DFT (r2SCAN) run on interstitial nitrogen in the Σ5 (210)[001] symmetrical tilt grain boundary of face-centred cubic Cu, coverage of 1 N per 0.14 nm² of grain boundary, strained in tension perpendicular to the boundary at 0 K without Poisson contraction, 30-site bicrystal supercell with a smallest lateral dimension of 3.6 Å and boundaries separated by 12 Å (remark: not checked against measurements; the boundary with N gave way in part first, so it may depend much on the loading steps) finished: change in the ideal tensile strength from the clean boundary's = -12.6 %
DFT (r2SCAN) run on Tl_Au at the fcc Au Σ9 (221)[1-10] symmetric tilt grain boundary, coverage of 1 Tl per 0.51 nm² of grain boundary, strained in tension perpendicular to the boundary at 0 K without Poisson contraction, 76-site bicrystal supercell with a smallest lateral dimension of 5.8 Å and boundaries separated by 13 Å (remark: not checked against measurements; the boundary with Tl gave way in part first, so it may depend much on the loading steps) finished: change in the ideal tensile strength from the clean boundary's = -15.0 %